Relaxed structures from a DFT study of the reaction NiCl2* → NiCl* + Cl* on Al/Ni-terminated NiAl(110) precovered with 7.5 Cl per nm²

They can include metastable forms and reference structures, such as a clean host or a free molecule. Learned potentials proposed many of the starting structures, and made any amorphous part.

A slab (Al32Cl7Ni32), relaxed in rev-vdW-DF2 with the first 32 atoms held:
71
Lattice="9.9787 0 0 -3.3262 9.408 0 0 0 22.5" pbc="T T F"
Ni 0 0 6
Al 2.495 0 6
Ni 4.989 0 6
Al 7.484 0 6
Al -0.832 2.352 6
Ni 1.663 2.352 6
Al 4.158 2.352 6
Ni 6.652 2.352 6
Ni -1.663 4.704 6
Al 0.832 4.704 6
Ni 3.326 4.704 6
Al 5.821 4.704 6
Al -2.495 7.056 6
Ni 0 7.056 6
Al 2.495 7.056 6
Ni 4.989 7.056 6
Al 0.832 1.176 8.037
Ni 3.326 1.176 8.037
Al 5.821 1.176 8.037
Ni 8.316 1.176 8.037
Ni 0 3.528 8.037
Al 2.495 3.528 8.037
Ni 4.989 3.528 8.037
Al 7.484 3.528 8.037
Al -0.832 5.88 8.037
Ni 1.663 5.88 8.037
Al 4.158 5.88 8.037
Ni 6.653 5.88 8.037
Ni -1.663 8.232 8.037
Al 0.832 8.232 8.037
Ni 3.326 8.232 8.037
Al 5.821 8.232 8.037
Al 7.489 0.009 10.013
Al 4.149 2.355 9.989
Al 9.138 2.359 10.04
Al 0.832 4.696 10.009
Al 5.823 4.705 9.999
Al -2.495 7.069 10.021
Al 2.496 7.062 10.013
Ni 4.964 7.065 10.038
Al -0.84 9.389 10.045
Ni 6.65 2.361 10.095
Ni -1.651 4.722 10.107
Ni 3.335 4.704 10.109
Ni 1.648 9.393 10.114
Ni 0.014 0.03 10.152
Ni 1.645 2.332 10.169
Ni 0.01 7.03 10.153
Ni 8.365 1.121 11.932
Ni 3.384 1.153 11.888
Ni 0.071 3.504 11.93
Ni 5.021 3.547 11.884
Ni 1.646 5.908 11.876
Ni 6.651 5.853 11.908
Ni 3.416 8.192 11.922
Ni -1.742 8.228 11.97
Al 5.861 1.149 12.106
Al 5.82 8.176 12.132
Al 2.505 3.552 12.159
Al 7.469 3.566 12.167
Al -0.85 5.893 12.249
Al 4.232 5.865 12.187
Al 0.8 8.226 12.222
Al 0.839 1.156 12.37
Cl 3.889 2.447 13.799
Cl 7.346 1.928 13.905
Cl 2.335 8.682 13.943
Cl -0.603 4.371 13.985
Cl 2.672 5.441 13.962
Cl -0.813 7.669 14.023
Cl 0.78 1.198 14.555
